Formula  Space group  System  Theory  Result
bcc tantalum metal  -  -1.5% biaxial strain in (111), no Poisson relaxation  MS-B86bl  basal-plane ρλ 4.020 10⁻¹⁶ Ω m²; ρλ along the c-axis 3.969 10⁻¹⁶ Ω m²; strain energy per atom 11.47 meV atom⁻¹; mean biaxial stress (tension positive) -7.054 GPa
PdMoTiHf  P4mm  -  LDA  average DOS within approximately ±0.2 eV of the Fermi level 0.690 states/eV per atom; mean Fermi velocity ⟨vF⟩ 3.581 10⁵ m/s